melt-quenched amorphous Zr$_{0.93}$Al$_{0.07}$O$_{x}$ by r²SCAN with HSE06's shift (remark: a learned potential made the glass) -> theoretical Tauc gap 5.05 eV, refractive index at 633 nm 2.179
melt-quenched amorphous In$_{0.54}$Sn$_{0.29}$W$_{0.17}$O$_{1.9}$ by r²SCAN with HSE06's shift (remark: a learned potential made the glass) -> theoretical Tauc gap 3.14 eV, refractive index at 633 nm 2.080
melt-quenched amorphous Ta$_{0.51}$Nb$_{0.49}$O$_{x}$ by r²SCAN with HSE06's shift (remark: a learned potential made the glass) -> theoretical Tauc gap 4.30 eV, refractive index at 633 nm 2.141
melt-quenched amorphous Se$_{0.44}$Te$_{0.35}$Ge$_{0.21}$ by r²SCAN with HSE06's shift (remark: a learned potential made the glass; this method failed a lab check: Tauc gap, between like materials) -> theoretical Tauc gap 1.12 eV